{"formula": "Cu5Sn4(20-1)", "sg": "C2, monoclinic", "xc": "RPBE", "remark": "on the CuSn side of (20−1), next to Cu", "barrier to splitting gaseous H2 in RPBE [eV]": 0.99, "transition-state energy for splitting H2 in RPBE [eV]": 0.99, "energy of H2's fragments side by side in RPBE [eV]": 0.59}
{"formula": "luzonite Ga0.75Al0.25As", "sg": "P-43m, cubic", "xc": "r2SCAN+rVV10", "density [g/cm³]": 4.93, "energy above competing phases [meV/atom]": 3, "cohesive energy [eV/atom]": 3.61}
{"formula": "CsSb2Ta(101)", "sg": "I-42d, tetragonal", "xc": "r2SCAN+rVV10", "remark": "perhaps lowered by a distortion", "surface energy [J/m2]": 0.42}
{"formula": "ilmenite-type MgO3Sn", "xc": "r2SCAN+rVV10", "volume [Å³/atom]": 11.2}
{"formula": "C3NTi3W", "sg": "Pm-3m, cubic", "xc": "r2SCAN", "net moment [μB/atom]": 0.00}
{"formula": "Ga6Hg5O14", "sg": "Cmc2_1, orthorhombic", "xc": "r2SCAN", "computed band gap [eV]": 0.60}
{"formula": "Co2MnSi3", "sg": "Cmmm, orthorhombic", "xc": "r2SCAN", "bulk modulus [GPa]": 243}
{"formula": "Ag2STe2(001)", "sg": "C2/m, monoclinic", "xc": "r2SCAN+rVV10", "surface energy [J/m2]": 0.35}
{"formula": "CuGe2", "sg": "Cmcm", "xc": "r2SCAN", "energy of formation [eV/atom]": 0.21}
{"formula": "AsCuTe", "sg": "P2_13, cubic", "xc": "r2SCAN", "shear modulus [GPa]": 13, "Young's modulus [GPa]": 36}
{"formula": "BaCl6Cs4", "sg": "R-3c, rhombohedral", "xc": "r2SCAN", "volume [Å³/atom]": 40.3}
{"formula": "ordered CdGe0.5Si0.5P2", "sg": "I-4, tetragonal", "xc": "r2SCAN", "electronic permittivity by r2SCAN": 10.20}
{"formula": "O9Ta3Y", "sg": "Pmc2_1, orthorhombic", "case": "start: r²SCAN", "xc": "GW (G0W0 from r2SCAN)", "computed band gap [eV]": 5.05}
{"formula": "Hf3N4", "sg": "Pnma, orthorhombic", "xc": "PBEsol", "net moment [μB/atom]": 0.00}
{"formula": "skutterudite Co2Ge3S3", "case": "neutral vacancy on the S sublattice, S-rich conditions", "xc": "r2SCAN", "defect formation energy [eV]": 3.44}
{"formula": "HoAsO4", "sg": "I41/a", "xc": "r2SCAN+rVV10", "electrons' distance to the next band at their edge [eV]": 1.74, "holes' least distance to the next band, among the states near their edge [eV]": 0.00, "hole mass in the lightest direction [mₑ]": 2.57, "hole mass in the heaviest direction [mₑ]": 8.08, "distance from the holes' edge to the other spin's [eV]": 0.00, "holes' distance to the next band at their edge [eV]": 0.00}
{"formula": "Co4Fe3Mn", "sg": "R-3m, rhombohedral", "xc": "r2SCAN", "spin polarisation of the current, negative for the minority spin [%]": 75, "lowest plasma frequency of any direction [eV]": 5.87, "highest plasma frequency of any direction [eV]": 5.94, "resistivity times mean free path [10⁻¹⁶ Ω m²]": 9.5, "resistivity times mean free path, along the best axis [10⁻¹⁶ Ω m²]": 9.4, "resistivity times mean free path, along the worst axis [10⁻¹⁶ Ω m²]": 9.5}
{"formula": "Ga3In8MgN8Ni26Pd2(001)", "sg": "Pm, monoclinic", "xc": "r2SCAN", "adsorption energy of whole CO2 in r2SCAN [eV]": -0.62}
{"formula": "La2O3", "sg": "P4_2/nmc, tetragonal", "xc": "r2SCAN", "density [g/cm³]": 5.89, "cohesive energy [eV/atom]": 6.92, "observed": "La2O3 (P-3m1): density = 6500 kg/m³, cohesive energy = 7.0141 eV per atom (0 K)"}
{"formula": "Os10Sc5Ta3Zr2", "sg": "I4/mmm, tetragonal", "xc": "r2SCAN", "volume [Å³/atom]": 16.4}
{"formula": "CoRe3(10-11)", "sg": "R-3m, rhombohedral", "xc": "r2SCAN", "surface energy [J/m2]": 3.30}
{"formula": "InAlO3", "sg": "R3m", "xc": "r2SCAN", "net moment [μB/atom]": 0.00}
{"formula": "FeMoO6Sr2(100)", "sg": "Fm-3m, cubic", "xc": "r2SCAN", "surface energy [J/m2]": 1.21}
{"formula": "B3Hf3Sn2(0001)", "sg": "P-6m2, hexagonal", "xc": "r2SCAN", "remark": "on (0001), next to Sn", "barrier to splitting gaseous H2 in r2SCAN [eV]": 0.79, "transition-state energy for splitting H2 in r2SCAN [eV]": 0.79, "energy of H2's fragments side by side in r2SCAN [eV]": 0.18}
{"formula": "Cr2O3(01-12)", "sg": "R-3c, rhombohedral", "xc": "the study of adsorption in HSE06+D4 (starting from r2SCAN's structures)", "adsorption energy of H by HSE06+D4 [eV]": -0.16}
{"formula": "Cu2Si3O7", "sg": "Cmc21", "xc": "r2SCAN+U+rVV10", "density [g/cm³]": 3.22, "energy above competing phases [meV/atom]": 73}
{"formula": "D019 Fe3Sn", "sg": "P63/mmc", "xc": "r2SCAN", "density [g/cm³]": 8.39, "energy above competing phases [meV/atom]": 68, "cohesive energy [eV/atom]": 4.23, "states at Fermi level [per eV per atom]": 0.55}
{"formula": "NbPdSeTa6", "sg": "P4/nmm, tetragonal", "xc": "rev-vdW-DF2", "net moment [μB/atom]": 0.00}
{"formula": "ordered Mg0.5Zn0.5As", "sg": "Pca2_1, orthorhombic", "xc": "HSE06 with spin-orbit coupling", "excess of the least direct gap over the band gap by HSE06 with spin-orbit coupling [eV]": 0.00, "narrowing of HSE06's band gap by spin-orbit coupling [eV]": 0.01}
{"formula": "Co2NiPt3(010)", "sg": "Cmmm, orthorhombic", "xc": "r2SCAN", "work function [eV]": 5.04}
{"formula": "N18Re2W9", "sg": "P-62m, hexagonal", "case": "rich: N", "xc": "r2SCAN", "surface energy of the lowest termination of the easiest face at the N-rich limit [J/m²]": 1.49, "work function of the lowest termination of the easiest face at the N-rich limit [eV]": 6.95}
{"formula": "IrO6Os2", "sg": "P4_2/mnm, tetragonal", "xc": "r2SCAN", "bulk modulus [GPa]": 299}